Calculated properties

Within HSE06 on r²SCAN geometries, S dopant on the As sublattice at the Ga-core Lomer dislocation (pure edge) in GaAs (F-43m) (Burgers vector 1/2⟨110⟩, line along ⟨110⟩, glide plane (001), core structure: 5/7 ring, one defect per 16.0 Å of line) (remark: the same calculation in r2SCAN missed its lab check in Si; includes the potential of a charged line, which depends on the cell; the crystal between the cell's cores is strongly sheared) is found to have a binding energy to the dislocation (positive if they attract, charge +1) of 1.10 eV. Within HSE06-D3(BJ)//r²SCAN+rVV10, the reaction Sn(hfac)4* → Sn vacancy + Sn(hfac)4(g) at a top Sn atom (originally bonded to 6 F) on (001) SnF₄ (1.65 nm^2 surface supercell) (remark: not checked against measurements; a state may be metastable) is found to have a desorption energy of the etch product of 0.85 eV. The band of the Si-N stretch of N bonded to two C and Si (mixed with the motion of the slab's own bonds; one mode per cell) at the reacting site after the step Hf(NEtMe)4 → Hf(NEtMe)3* + NEtMe* on bare Si(100), with buckled dimers (p(2×2)) (1.2 nm² cell) was studied in rev-vdW-DF2 (remark: the product may have lower forms), where its harmonic wavenumber equals 651 cm-1. CH₃ adsorbed on the MeCp-precovered Ir(111) surface (1.9 MeCp/nm²) (cell cross-section 1.61 nm^2) was studied in r²SCAN+rVV10//rev-vdW-DF2 (remark: the same calculation in rev-vdW-DF2 missed its lab check on clean surfaces), where its adsorption energy (negative if bound) equals -2.14 eV. the GeH₂(GeH₃)–OH + HCl reaction in water (Ge–O cleavage, cluster model of Ge) (3 more waters included explicitly, 1 mol dm⁻³ etchant with its components already associated, proceeds associatively) was studied in r²SCAN-D4/SMD//B3LYP-D4 (remark: this method missed its lab check; no saddle was found, so a constrained structure stands in for it; in ωB97M-V/SMD it lies below a neighboring minimum, so is no barrier from that side), where its Gibbs energy of the second transition state relative to the separated reactants (Ge-O breaks, 25 °C) equals 5.3 kJ/mol. Within DFT-r2SCAN, an O atom (bonded to 2 Ga and 1 Zn at 1.87 to 1.96 Å) in In-Ga-Zn oxide (amorphous, 1:2:1 metal atomic ratio) (defect-free, melt-quenched sample 4) (remark: such values missed their lab check; a learned potential made the glass) is found to have a quadrupole coupling C_Q of ¹⁷O of 4.65 MHz and a field-gradient asymmetry η of 0.11. Within PBE0-D3(BJ)/SMD//B3LYP-D4, the breaking of the Si-N bond by HF₂⁻(aq) in SiN_x modeled as the cluster SiF₃-NH₂ (3 additional explicit H₂O, etchant at 1 mol L⁻¹, associative reaction path) (remark: this method missed its lab check; no saddle was found, so a constrained structure stands in for it) is found to have a Gibbs energy of the first transition state relative to the separated reactants (Si-F forms, 25 °C) of 31.7 kJ/mol. the bond scission of adsorbed SiH₃F that gives SiH₂F* and H* on ruthenium (0001) was studied in optB88-vdW//rev-vdW-DF2 (remark: the same calculation in rev-vdW-DF2 missed its lab check; it probably has a faster way to split; no saddle, as the path falls straight to the products; a reactant or product has no intact minimum; further bonds break past the saddle), where its energy of the proposed path's top relative to the gas-phase reactant equals -2.78 eV. Within HSE06 on r²SCAN geometries, an O atom (bonded to 1 In and 3 Zn at 1.92 to 2.18 Å) in In-Ga-Zn oxide (amorphous, 5:1:6 metal atomic ratio) (defect-free, melt-quenched sample 2) (remark: such values missed their lab check; a learned potential made the glass) is found to have a quadrupole coupling C_Q of ¹⁷O of -2.48 MHz. The 30° Shockley partial dislocation in SiC (F-43m) (Burgers vector 1/6⟨112⟩, line along ⟨110⟩, glide plane (111), core structure: shuffle set, without the glide set's core column, dipole array with cores 14 Å apart) was studied in DFT-r2SCAN (remark: not checked against measurements; the cell has little or no gap, so it may not be converged), where its core energy (core radius b, mean of the C and Si cores) equals 1.245 eV/Å and its line energy (core, elastic and stacking fault parts, mean of the C and Si cores) equals 1.811 eV/Å. The etch step (*O)3SiF + HCl(g) → (*O)2SiClF + *OH (HCl breaking the Si-O back bond) on low-cristobalite SiO₂(101) surface with 4.9 F per 100 Å² (supercell cross-section 1.63 nm²) was studied in HSE06-D3(BJ)//r²SCAN+rVV10 with a CCSD(T) cluster correction (remark: r2SCAN+rVV10 missed its lab check on barriers), where its activation barrier (from the adsorbed state) equals 1.71 eV, its transition-state energy (relative to the separated reactants) equals 1.53 eV, its reverse barrier equals 0.61 eV and its overall barrier (largest rise from any state to a later one) equals 1.71 eV. The hydrogen interstitial (Hᵢ) in zircon (ZrSiO₄) (charge state +1) was studied in DFT-r2SCAN, where its Bader charge of Si (one atom 2.5 Å from the defect's centre) equals 3.18 e, its Bader charge of Zr (one atom 2.6 Å from the defect's centre) equals 2.73 e, its Bader charge of O (mean over 2 atoms 2.9 Å from the defect's centre) equals -1.50 e, its Bader charge of Zr (one atom 2.9 Å from the defect's centre) equals 2.75 e, its Bader charge of Zr (one atom 3.0 Å from the defect's centre) equals 2.75 e and its Bader charge of O (one atom 3.3 Å from the defect's centre) equals -1.49 e. Within LAK on r²SCAN geometries, an In atom (bonded to 5 O; 3.37 Å from the defect) at interstitial H (charge -1; as a hydroxyl; nearest metals Zn at 2.4 Å, In at 2.6 Å, In at 3.0 Å, Ga at 3.2 Å and Ga at 3.2 Å) in amorphous InGaZnO₄ with a low mass density of 5.24 g cm⁻³ (remark: such values missed their lab check, which had only other elements; a learned potential made the glass; metals trap two of the electrons, and in HSE06 such forms are almost never as stable as charge +1; includes a lasting rearrangement of the glass) is found to have a quadrupole coupling C_Q of ¹¹⁵In of 236 MHz. Within RPBE on rescaled PBEsol geometries, the (3 -1 1)-oriented surface of Rh (Fm-3m) (miscut from (100), without reconstruction) (remark: not checked against measurements) is found to have a surface energy of 2.2 J/m². Within DFT-PBEsol, polar orthorhombic ZrO₂ with both Sn substitution (3.12% of cation sites) and uncompensated O-site vacancies (3.12% of O sites) (cell relaxed to zero stress, single Zr₃₁SnO₆₂ SQS, all units switched together through Pbcm, oxygen penetrating the cation planes) (remark: the same calculation in r2SCAN+rVV10 missed its lab check; real films switch at far lower fields) is found to have an intrinsic coercive field from the path's steepest slope (forward) of 13.3 MV/cm and an intrinsic coercive field from the path's steepest slope (backward) of 11.8 MV/cm. the PtS₂/PtS₂ bilayer in AbC CbA registry with the top layer rotated in plane by 180° (out-of-plane pressure of 4 GPa, stacking labeled bottom to top, anions in uppercase) was studied in DFT (LDA) (remark: not checked against measurements), where its energy (enthalpy) relative to AbC AcB stacking equals 350.64 meV per unit cell and its interlayer spacing between the facing atomic planes equals 3.191 Å. the gas-phase reaction La(SMe)3 → La(SMe)2 + SMe was studied in ωB97M(2)//PBE0-D3(BJ) (remark: not checked against measurements), where its bond dissociation enthalpy at 298 K equals 370.8 kJ/mol. the gas-phase dissociative ionization e⁻ + SiH2Me2 → SiHMe2 + H⁺ + 2 e⁻ was studied in ωB97M-V//ωB97X-D3(BJ) (remark: not checked against measurements), where its thermochemical threshold energy at 0 K equals 17.46 eV. the gas-phase dissociative electron attachment e⁻ + GaMeI → GaI⁻ + CH3 was studied in ωB97M-V//ωB97X-D3(BJ) (remark: not checked against measurements), where its thermochemical threshold energy at 0 K equals 0.43 eV. gaseous Ru(C4H6)(CO)3 (C4H6: butadiene) was studied in ωB97M-V//PBE0-D3(BJ), where its ground-state spin multiplicity equals 1. A Ga atom (bonded to 4 O; to 5 O without the defect; 2.15 Å from the defect) at an O vacancy (charge +2; the missing O was bonded to 1 In, 2 Ga and 1 Zn; nearest metals Zn at 2.0 Å, In at 2.1 Å, Ga at 2.2 Å, Ga at 2.3 Å and In at 3.7 Å) in In-Ga-Zn oxide (amorphous, 3:1:2 metal atomic ratio) was studied in LAK on r²SCAN geometries (remark: such values missed their lab check; a learned potential made the glass; includes a lasting rearrangement of the glass), where its quadrupole coupling C_Q of ⁷¹Ga equals -12.7 MHz. The reaction Ta-O + H2O → Ta-OH + H-O of one molecule with one Ta-O bond in amorphous Ta₂O₅ network (bond selected as typical, Ta–O distance 2.07 Å, first shell of 6 O for the attacked Ta and 3 Ta for the leaving O, Ta–O–Ta angles involving the bond 106°, 106°) was studied in r²SCAN on r²SCAN+rVV10 geometries (remark: barely checked against measurements; a learned potential made the glass; other bonds change too; probably about 0.2 eV too low, to judge by coupled cluster on molecules; the search is unsure in glasses with a metal; the attacked bond doesn't fully break), where its transition-state energy (relative to the free gas and the empty glass) equals 1.31 eV and its activation barrier (from the molecule's lowest state beside the bond) equals 0.94 eV. Within optB88-vdW on rev-vdW-DF2 geometries, an ordered monolayer of the alcohol C12H26O (R-OH → RO* + H*, R = dodecyl, H* on a surface anion) on pristine (0001) face of the α polymorph of Al₂O₃ (molecules packed at 3.41 per nm², 2 to a cell) (remark: this kind of calculation missed its lab check; such changes were mostly too negative) is found to have a change in work function on coating (the step in the vacuum level, with no band bending) of 1.03 eV. Within RPBE//r²SCAN+rVV10, the etch step *AlCl2 + Cl2(g) → *AlCl2-Cl + Cl (on 1 Al and 1 N) (Cl2 splitting its Cl-Cl bond; once the site has reacted with 2 Cl2) on bare AlN(10-10) (0.93 nm² cell) (remark: not checked against measurements; other bonds change too; the product is barely a minimum; the product isn't quite the equation's) is found to have a reaction energy (from the separated reactants to the product) of -2.13 eV.